Simulation summary

Task: estimate the r²SCAN result for Cd substituting for Al in Ta3Al2C in P4132 (6.25% Cd).
Answer: a 7.070 Å, doped-site bond distance d_avg, averaged over the 12 nearest neighbours 2.901 Å and ΔV/V (per-atom volumes) 0.476 %

Q: What does PBEsol+DMFT give for the Ir_Pt defect (site 1 of 2) in Co₄Pt₃Pd in P4/mmm (16.7% Ir doping)?
A: The largest persistent d-electron local moment in the paramagnet is 1.558 μB and the instantaneous d-shell moment (maximum over sites) is 1.883 μB.

Task: estimate the r²SCAN result for the V_Pb× defect (next to 3 S and 3 Te) in Pb₃S₂Te in P1̄ (supercell size: 24 atoms, reference: pure elements).
Answer: formation energy 2.28 eV

Q: What does PET-MAD-S 1.6 (machine-learned potential) give for the V_Zr× defect in HfZrAsP in R3m (supercell size: 28 atoms, reference: pure elements)?
A: The formation energy is 3.23 eV.

Q: What does LDA give for FeZn₂ in I4/mmm?
A: The net magnetic moment μ is 0.80 Bohr magnetons per atom.

Task: estimate the BEEF-vdW result for NaCl-type erbium monosulfide (remark: not the ground state).
Answer: N(E) within ~0.4 eV of EF 2.410 states/eV per atom, spin polarization P close to the Fermi level -92.18 % and highest spin moment of any atom 2.229 μB

Q: What does r²SCAN+SOC give for the (101̄0) AgAl₅ surface in P3̄m1 (5.0 Å slab)?
A: The E_surf is 0.90 J m⁻².

Task: estimate the EAM (force field) result for Co₂PtNi₃ in R3̄m.
Answer: c44 63.09 GPa, isotropic Poisson ratio (VRH) 0.346, longitudinal wave speed cL in a polycrystal 4.942 km/s, polycrystalline transverse sound velocity 2.401 km/s and Debye temperature ΘD from the average sound velocity 357.7 K